Calculations on the reaction H2(g) → H* + H* (dissociative adsorption) at the two atoms of one dimer (bare As and bare As) on clean GaAs(001)-c(4×4)β surface (dimer in the middle position of its block, in-plane cell area 1.28 nm²) with HSE06-D3(BJ)//r2SCAN+rVV10 (remark: r2SCAN+rVV10 missed its lab check on barriers; other bonds change too) yield a reverse activation energy of 1.02 eV. Calculations on wurtzite AlN with Ca on 12.5% of the cation sites and compensating vacancies on 4.17% of the N sites (fully relaxed, single Al42Ca6N46 SQS, single domain) with r2SCAN meta-GGA (remark: not checked against measurements) yield a piezoelectric coefficient e33 of 1.66 C/m2, a piezoelectric coefficient e31 of -0.61 C/m2, a piezoelectric coefficient e15 of -0.40 C/m2 and a substrate-clamped piezoelectric coefficient (e31,f) of -1.21 C/m2. Calculations on the CH3CC + O → CH2CC + OH reaction with all species adsorbed on Mo(321) with rev-vdW-DF2 (remark: not checked against measurements) yield a ΔE_r (each adsorbed species calculated separately) of 0.57 eV. With ωB97M(2) with measured sublimation enthalpies and rev-vdW-DF2's formation energy of the solid, we obtain for the net deposition reaction Ni(CO)4 (g) + 2 SiH3CH3 (g) -> NiSi2 (s) + 4 CO (g) + 2 H2 (g) + 2 CH4 (g) (remark: the same calculation in ωB97M-V missed its lab check) a reaction enthalpy ΔH at T = 298 K of 2.21 eV.